{"formula": "amorphous In-Ga-Zn-O (In:Ga:Zn = 3:1:2)", "case": "O atom (of those within 4 Å) whose 1s level changes most at an O vacancy (charge 0)", "xc": "LAK with a full core hole on r2SCAN geometries", "remark": "such values missed their lab check; a learned potential made the glass; some sites may ionize in a larger cell; some sites include a lasting rearrangement of the glass", "shift of the onset of the O K-edge absorption (relative to the same atom without the defect, mean over 24 sites) [eV]": -0.34, "shift of the onset of the O K-edge absorption (relative to the same atom without the defect, lowest of 24 sites) [eV]": -1.42, "shift of the onset of the O K-edge absorption (relative to the same atom without the defect, highest of 24 sites) [eV]": 0.31, "scatter (1σ) of the shift of the onset of the O K-edge absorption (over 24 sites) [eV]": 0.37, "shift of the onset of the O K-edge absorption (relative to the same atom without the defect, mean over the 5 sites where it's bonded to 3 In and 1 Zn) [eV]": -0.20, "shift of the onset of the O K-edge absorption (relative to the same atom without the defect, mean over the 5 sites where it's bonded to 1 In, 1 Ga and 2 Zn) [eV]": -0.44}
{"formula": "α-cristobalite SiO2(101) surface with 4.9 single silanol groups/nm²", "case": "reaction O-GaEt2* + N2H4 → O-GaEt(NHNH2)* + C2H6 (co-reactant's ligand exchange; following O-H* + GaEt3 → O-GaEt2* + C2H6; the grafted Ga is bonded to one O and one OH of the surface), slab area 1.63 nm² per cell", "xc": "transition-state theory on RPBE//r2SCAN+rVV10", "remark": "r2SCAN+rVV10 missed its lab check on barriers", "log10 of the rate constant of crossing the barrier in s⁻¹ (from the adsorbed state, 100 °C)": -3.3, "log10 of the rate constant of crossing the barrier in s⁻¹ (from the adsorbed state, 200 °C)": 0.1, "log10 of the rate constant of crossing the barrier in s⁻¹ (from the adsorbed state, 300 °C)": 2.3, "log10 of the rate constant of crossing the barrier in s⁻¹ (from the adsorbed state, 400 °C)": 3.9}
{"formula": "single Bi adatom at a square-microfacet (A-type) step on the Ir(111) surface", "xc": "PBEsol", "energy at the step's foot relative to the terrace [eV]": -1.070}
{"formula": "bixbyite-structure In2O3(111) surface hydroxylated with 3.4 bridge-bonded OH per nm²", "case": "reaction O-InMe2* + OH → O-InMe(OH)* + Me (ligand's substitution by a radical; following O-H* + InMe3 → O-InMe2* + CH4; the grafted In is bonded to one O and one OH of the surface), periodic surface cell, 1.78 nm²", "xc": "HSE06-D3(BJ)//r2SCAN+rVV10", "remark": "not checked against measurements; a barrierless path may exist; a lower path may exist; the surface has already gained unpaired spins", "activation barrier (from the adsorbed state) [eV]": 0.13}